trigonal SrCaCu₂P₂ (space group P3̄m1, no. 164), V_{Ca}× defect, 24-atom supercell, elemental reference states
functional: DFT-HSE06
remark: doubtful: it includes the strain energy of another functional's geometry
defect formation energy: 4.11 eV